Q: What does r2SCAN+U give for Fe3PaO8 in Cmmm (remark: the magnetic order is undecided)?
A: The magnetization M is 0.25 μ_B/atom.